Simulation summary

Task: estimate the GGA-PBEsol result for one adsorbed B atom on an Rh(111) substrate.
Answer: nearest-neighbor Rh distance at the lowest-energy site 1.96 angstrom, Δz from the clean surface's topmost atom, at the most stable binding site 1.13 angstrom, Bader charge at the lowest-energy site 0.37 e, Hirshfeld spin moment (absolute value) of the adsorbed atom at its global-minimum adsorption site 0.00 μ_B and energy in the hcp hollow less that in the fcc hollow -0.250 eV